DFT results

Task: estimate the hybrid DFT (HSE06) result for a (100)-oriented surface of W-Rh compound WRh₃ (Pmmn) (6.5 Å film) (remark: doubtful: it includes the strain energy of another functional's geometry).
Answer: specific surface energy 2.77 J/m2

Task: estimate the SevenNet-0 (machine-learned potential) result for a (100)-oriented surface of Mg-Pt compound Mg₃Pt₇ (C2/m) (20.8 Å film).
Answer: specific surface energy 1.32 J/m2

Q: What does DFT (r2SCAN) give for the Si₂CGe (100) surface (Fmm2) (5.2 Å film)?
A: The specific surface energy is 1.28 J/m2.

Task: estimate the BEEF-vdW result for a (11-20)-oriented surface of SrCaZn₂Si₂ (strontium calcium zinc silicide) (P-3m1) (6.3 Å film) (remark: doubtful: it includes the strain energy of another functional's geometry).
Answer: specific surface energy 1.07 J/m2

As measured, CdO (Fm-3m) has a mean surface energy of 0.5 J/m² (rough surface enthalpy from heat of dissolution of powder, heat of solution calorimetry).
Task: estimate the PET-OMat-S (machine-learned potential) result for a (0001)-oriented surface of CdO (cadmium oxide) (P6₃/mmc) (9.5 Å film).
Answer: specific surface energy 0.46 J/m2

Task: estimate the DFT-PBEsol result for a (110)-oriented surface of Ni-Cu-Al compound Ni₂CuAl (Pmmm) (6.2 Å film).
Answer: specific surface energy 1.88 J/m2

Task: estimate the hybrid DFT (HSE06) result for the Sr₂CuP₂O₈ (001) surface (C2/m) (18.8 Å film) (remark: not the ground state).
Answer: specific surface energy 0.38 J/m2

Task: estimate the DFT-PBEsol result for a (100)-oriented surface of Sc-Fe-Co compound Sc₄FeCo₃ (I4/mmm) (10.8 Å film).
Answer: specific surface energy 2.04 J/m2

Task: estimate the DFT-PBEsol result for a (010)-oriented surface of CaNbBi₂O₈ (calcium niobium bismuth oxide) (Cmmm) (7.1 Å film).
Answer: specific surface energy 0.48 J/m2

Q: What does BEEF-vdW give for the ordered CdS₀.₇₅Se₀.₂₅ (010) surface (C2/m) (7.7 Å film) (remark: doubtful: it includes the strain energy of another functional's geometry)?
A: The specific surface energy is 0.54 J/m2.

Task: estimate the PET-OMat-S (machine-learned potential) result for a (110)-oriented surface of Ba-Ca compound Ba₅Ca (P4/mmm) (10.3 Å film).
Answer: specific surface energy 0.21 J/m2

Q: What does MEAM (force field) give for a (11-20)-oriented surface of Pt-Ni compound Pt₃Ni (R-3m) (8.2 Å film)?
A: The specific surface energy is 2.12 J/m2.